First-principles data

[DFT (LDA)] HfSTe, sheet, two layers, turned 180°, S over Hf: N(E) within ~0.2 eV of EF = 0.247 states/eV per atom
[PBE+D3(BJ)] In2Te3, sheet, two layers, parallel, Te over a deeper Te: N(E) within ~0.2 eV of EF = 0.355 states/eV per atom, bilayer binding energy = 0.506 J m⁻²